## Re2S7TeTi2 [Pm, no. 6]
rVV10 results
remark: without LO-TO splitting
maximum zone-center phonon frequency (no LO-TO splitting): 406 cm^-1

## Fe5NiSi2 [P-4m2]
SevenNet-l3i5 (machine-learned potential) results
remark: without LO-TO splitting
maximum zone-center phonon frequency (no LO-TO splitting): 330 cm^-1

## PdPt2Si4 [R-3m, no. 166]
MACE-MPA-0 (machine-learned potential) results
remark: without LO-TO splitting
maximum zone-center phonon frequency (no LO-TO splitting): 343 cm^-1

## BCuTi [P-3m1, no. 164]
MACE-MPA-0 (machine-learned potential) results
remark: without LO-TO splitting
maximum zone-center phonon frequency (no LO-TO splitting): 771 cm^-1

## CPbYb3 [Pm-3m, no. 221]
SevenNet-0 (machine-learned potential) results
remark: without LO-TO splitting
maximum zone-center phonon frequency (no LO-TO splitting): 291 cm^-1

## WPt4Ag3 [I4/mmm]
DFT-PBEsol results
remark: without LO-TO splitting
maximum zone-center phonon frequency (no LO-TO splitting): 204 cm^-1

## SrMnPb [P4/nmm]
DFT-PBEsol results
remark: not the ground state; without LO-TO splitting
maximum zone-center phonon frequency (no LO-TO splitting): 170 cm^-1

## ScNb2O6 [P21/c]
MACE-MPA-0 (machine-learned potential) results
remark: without LO-TO splitting
maximum zone-center phonon frequency (no LO-TO splitting): 629 cm^-1

## InPd2Sr [Pmmn, no. 59]
SevenNet-l3i5 (machine-learned potential) results
remark: without LO-TO splitting
maximum zone-center phonon frequency (no LO-TO splitting): 186 cm^-1

## Co2CuW [I4/mmm, no. 139]
DFT-PBEsol results
remark: without LO-TO splitting
maximum zone-center phonon frequency (no LO-TO splitting): 261 cm^-1

## Li3S3TeV [R3m, no. 160]
DFT-PBEsol results
remark: without LO-TO splitting
maximum zone-center phonon frequency (no LO-TO splitting): 515 cm^-1

## C4Te6 [P2_1/c, no. 14], external pressure of 4 GPa
rVV10 results
remark: without LO-TO splitting
maximum zone-center phonon frequency (no LO-TO splitting): 1396 cm^-1

## Y2OsPt3Si4 [P-4m2]
SevenNet-l3i5 (machine-learned potential) results
remark: without LO-TO splitting
maximum zone-center phonon frequency (no LO-TO splitting): 408 cm^-1

## C3H9ISn [P2_1/m, no. 11], external pressure of 1.5 GPa
HSE06+D3(BJ) results
remark: without LO-TO splitting
maximum zone-center phonon frequency (no LO-TO splitting): 3212 cm^-1

## Al3GaP4 [Pmm2, no. 25], (100) in-plane biaxial strain of -1.5%
DFT-PBEsol results
remark: without LO-TO splitting
maximum zone-center phonon frequency (no LO-TO splitting): 455 cm^-1

## CdPb2S3 [I4/mmm, no. 139]
DFT-PBEsol results
remark: without LO-TO splitting
maximum zone-center phonon frequency (no LO-TO splitting): 265 cm^-1

## Co6AgRu2Al6 [Fmmm]
PET-OMat-S (machine-learned potential) results
remark: without LO-TO splitting
maximum zone-center phonon frequency (no LO-TO splitting): 337 cm^-1

## C2Cl4N3P [Cmcm, no. 63], external pressure of 2 GPa
PET-MAD-S 1.6+D3(BJ) (machine-learned potential) results
remark: without LO-TO splitting
maximum zone-center phonon frequency (no LO-TO splitting): 1536 cm^-1

## delta-oxovanadium(V) phosphate, uniaxial strain ε = +1% along [001]
DFT-PBEsol results
remark: without LO-TO splitting
maximum zone-center phonon frequency (no LO-TO splitting): 1180 cm^-1

## C2HfSi [R3m, no. 160]
SevenNet-0 (machine-learned potential) results
remark: without LO-TO splitting
maximum zone-center phonon frequency (no LO-TO splitting): 836 cm^-1

## Ir2As3N [P21]
SevenNet-l3i5 (machine-learned potential) results
remark: doubtful: it relaxed to a cell whose proportions differ from the given one's by over 8%; without LO-TO splitting
maximum zone-center phonon frequency (no LO-TO splitting): 481 cm^-1

## C3Cr2La2 [C2/m, no. 12]
PET-OMat-S (machine-learned potential) results
remark: without LO-TO splitting
maximum zone-center phonon frequency (no LO-TO splitting): 709 cm^-1

## CoNi4Pt3 [Imm2, no. 44]
PET-OMat-S (machine-learned potential) results
remark: without LO-TO splitting
maximum zone-center phonon frequency (no LO-TO splitting): 244 cm^-1

## tin monocarbide [P6_3mc, no. 186]
DFT-PBEsol results
remark: without LO-TO splitting
maximum zone-center phonon frequency (no LO-TO splitting): 646 cm^-1